[HSE06-D3(BJ)//r²SCAN+rVV10] fluorinated (-111) surface of monoclinic ZrO2 with 18.0 F atoms per nm², reaction Zr* + 4 F* + 2 SiCl4(g) → Zr vacancy + ZrF2Cl2(g) + 2 SiFCl3(g) at a top Zr atom (originally bonded to 6 F; already out on the surface, 6.4 Å from its lattice site), on a reconstructed surface, cell area 1.33 nm² (remark: r2SCAN+rVV10 missed its lab check on which materials etch; the surface has many rebuilt forms, and lower ones may exist; the surface is metastable, as it has a lower form): energy of the overall reaction per atom removed = 1.88 eV
[RPBE//r²SCAN+rVV10] 6-coordinate surface site on α-AlF3(01-12), reaction Al* + 3 F* + 2 CH4(g) → Al vacancy + AlF(CH3)2(g) + 2 HF(g) at a top Al atom (originally bonded to 6 F), surface unit cell of 1.92 nm² (remark: r2SCAN+rVV10 missed its lab check on which materials etch): energy of the overall reaction per atom removed = 6.87 eV